First-principles data

Formula, Symmetry, Method, Result
La2Se3, No. 164, r2SCAN+rVV10, electron mass m* in the basal (ab) plane 1.1 mₑ; me*[001] 0.53 mₑ
C2H8Co2O8P2, No. 14, r2SCAN+rVV10, effective mass of electrons along the crystallographic a axis 16 mₑ
Ca2In2O5, No. 62, r²SCAN, effective mass of electrons along the crystallographic a axis 0.36 mₑ; b-axis electron effective mass 0.39 mₑ; me*[001] 0.41 mₑ
Cr3O16P4Sb, No. 6, r2SCAN+U, effective mass of electrons along the crystallographic a axis 3.1 mₑ; b-axis electron effective mass 3.8 mₑ
Ba3Nb4O21Ti4, No. 15, r²SCAN, electron effective mass me* at 4° from c 0.64 mₑ; b-axis electron effective mass 0.92 mₑ; electron effective mass at 4° from the normal to the bc plane 0.96 mₑ
SrCaTi2O6, Cmcm, r²SCAN, me*[001] 0.56 mₑ; b-axis electron effective mass 0.60 mₑ; effective mass of electrons along the crystallographic a axis 2.4 mₑ
CsMoNbO6, No. 143, r²SCAN, electron mass m* in the basal (ab) plane 5.3 mₑ
GeLi4NiO6, No. 5, r2SCAN+U, electron effective mass along an axis tilted 12 degrees from [101] 1.9 mₑ; b-axis electron effective mass 4.2 mₑ; electron effective mass along an axis tilted 14 degrees from [10−1] 9.7 mₑ
Fe7O8, No. 2, r2SCAN+U, b-axis electron effective mass 5.5 mₑ
AsTe2, No. 4, r2SCAN+rVV10, b-axis electron effective mass 0.13 mₑ; electron effective mass at 17° from the normal to the bc plane 1.1 mₑ; electron effective mass me* at 17° from c 1.5 mₑ
BaSe12Sr3Zr4, No. 6, r2SCAN+rVV10, b-axis electron effective mass 0.33 mₑ; electron effective mass in a direction tilted 6 degrees from the a axis 0.94 mₑ; electron effective mass at 6° from the normal to the ab plane 1.6 mₑ
AuP, No. 74, r²SCAN, b-axis electron effective mass 0.18 mₑ; effective mass of electrons along the crystallographic a axis 0.18 mₑ; me*[001] 0.48 mₑ
CdF6Li2Zn, No. 146, r²SCAN, electron mass m* in the basal (ab) plane 0.56 mₑ; me*[001] 0.54 mₑ
Na6(PO4)2·H2O, C2/c, r²SCAN, electron effective mass at 31° from the normal to the ab plane 0.49 mₑ; b-axis electron effective mass 0.50 mₑ; electron effective mass in a direction tilted 31 degrees from the a axis 0.51 mₑ
AsCl5Fr2, No. 107, r2SCAN+rVV10, electron mass m* in the basal (ab) plane 1.9 mₑ; me*[001] 1.9 mₑ
BBi3S6, No. 36, r²SCAN, effective mass of electrons along the crystallographic a axis 0.26 mₑ; b-axis electron effective mass 0.41 mₑ; me*[001] 0.57 mₑ
SrAs2O4, C2/m, r2SCAN+rVV10, electron effective mass me* at 2° from c 0.64 mₑ; b-axis electron effective mass 1.1 mₑ; electron effective mass at 2° from the normal to the bc plane 4.7 mₑ
Ba2BiO6Yb, No. 148, r²SCAN, electron mass m* in the basal (ab) plane 13 mₑ; me*[001] 7.2 mₑ
C16H18ClNO2, No. 4, r2SCAN+rVV10, b-axis electron effective mass 4.0 mₑ; effective mass of electrons along the crystallographic a axis 4.0 mₑ; effective electron mass along c* 16 mₑ
orthorhombic FeGdO3, -, r2SCAN+U, effective mass of electrons along the crystallographic a axis 2.8 mₑ; me*[001] 9.4 mₑ; b-axis electron effective mass 9.5 mₑ
BeRbScSe3, No. 63, r2SCAN+rVV10, effective mass of electrons along the crystallographic a axis 0.36 mₑ; me*[001] 1.4 mₑ; b-axis electron effective mass 3.5 mₑ
Cl2Re3Se4Tl, No. 2, r2SCAN+rVV10, electron effective mass in a direction tilted 6 degrees from the a axis 0.57 mₑ; me* at 7° from the (010) plane normal 2.6 mₑ; effective electron mass along c* 15 mₑ
GaGd4S9Sb, No. 41, r²SCAN, b-axis electron effective mass 4.9 mₑ; me*[001] 5.7 mₑ; effective mass of electrons along the crystallographic a axis 10 mₑ
grumiplucite (Bi2HgS4), -, r2SCAN+rVV10, electron effective mass at 3° from the normal to the ab plane 0.23 mₑ; b-axis electron effective mass 0.26 mₑ; electron effective mass in a direction tilted 3 degrees from the a axis 0.53 mₑ